DFT results

Rb3HCl2 (P-3m1) by mBEEF (remark: doubtful) => hole mass (harmonic mean over directions) 7.635 m_e
BaCaMo2O8 (I-4) by TASK (remark: doubtful) => hole mass (harmonic mean over directions) 2.394 m_e
InS4Tl5 (C2/m) by rev-vdW-DF2 => hole mass (harmonic mean over directions) 0.600 m_e
AgLaO8SSe (P3m1) by DFT-PBEsol (remark: doubtful: two programs disagree under PBEsol) => hole mass (harmonic mean over directions) 4.137 m_e
Ga2SeTe (Pnma) by LDA (VWN) => hole mass (harmonic mean over directions) 0.217 m_e
AlGaIn2Te4 (C2) by WC => hole mass (harmonic mean over directions) 0.580 m_e
AsLi2S4Tl (I-42m) by r2SCAN+SOC (remark: doubtful) => hole mass (harmonic mean over directions) 0.715 m_e
CsHgLiSe2 (I-4m2) by DFT-PBEsol => hole mass (harmonic mean over directions) 0.335 m_e, shear modulus (Hill average) 14.64 GPa, Young's modulus (Hill average) 36.72 GPa, elastic constant C11 55.16 GPa, elastic constant C12 10.04 GPa, elastic constant C13 15.28 GPa
CaI6Sr2 (C2/m) by rVV10 => hole mass (harmonic mean over directions) 0.648 m_e
AuBaSbTe3 (P2_1/m) by vdW-DF2 (remark: doubtful: the gap is so narrow that the bands may be inverted) => hole mass (harmonic mean over directions) 0.977 m_e
Al3Ga2P2Sb3 (Cm) by DFT-PBEsol (remark: doubtful: the gap is so narrow that the bands may be inverted) => hole mass (harmonic mean over directions) 0.164 m_e
BaMgO2 (P4/nmm) by OFR2 (remark: doubtful) => hole mass (harmonic mean over directions) 1.516 m_e
Hf2S4Se2Ti (C2/m) by r2SCAN+D3(BJ) => hole mass (harmonic mean over directions) 0.263 m_e
AsNa2Pb4Rb2Sb3 (Cm) by DFT-r2SCAN => hole mass (harmonic mean over directions) 0.394 m_e, shear modulus (Hill average) 11.74 GPa, Young's modulus (Hill average) 29.82 GPa, highest zone-centre vibration of the computed cell 165.2 cm⁻¹, energy of mixing from RbNaPb2As2 and RbNaPb2Sb2 in the P3m1 structure 3.816 meV/atom, Poisson's ratio (Hill average) 0.270
Ga5InS4Se2 (Cm), atomically thin sheet, thickness 1 layer by DFT (LDA) (remark: doubtful) => hole mass (harmonic mean over directions) 2.560 m_e
TeS2 (C2), sheet, 2 layers by rev-vdW-DF2 => hole mass (harmonic mean over directions) 0.543 m_e